Computed values

At the r²SCAN+rVV10 with HSE06 band edges level, a substitutional fluorine impurity at the selenium site (F_{Se}) in 2H-molybdenum diselenide in P63/mmc (remark: a charge may not be stable; this method missed its lab check) shows a transition level above valence band (0/-1) of 1.39 eV and a transition level below conduction band (0/-1) of 0.01 eV.
According to B2GP-PLYP-D3(BJ)//ωB97X-D3(BJ), the dissociation of MoClI into MoCl and I in the gas phase (remark: not checked against measurements) has a bond dissociation energy at 0 K of 2.76 eV.